When the reaction O-SiH2(NHtBu)* + N2O → O-SiH(NHtBu)(OH)* + N2 (oxidant's insertion; following O-H* + SiH2(NHtBu)2 → O-SiH2(NHtBu)* + tBuNH2; the grafted Si is bonded to one O of the surface) on α-cristobalite SiO2(101) with a single-silanol density of 4.9 nm⁻² (1.63 nm² cell) is calculated with HSE06-D3(BJ)//r2SCAN+rVV10 with a CCSD(T) cluster correction (remark: not checked against measurements), the reactant E_ad (negative for exothermic adsorption) is -0.29 eV, the energy of reaction ΔE_r (reactants and products both separated) is -4.80 eV, the energy change on going from infinitely separated reactants to surface-bound products, before any desorb is -4.95 eV and the gaseous product desorption energy is 0.14 eV.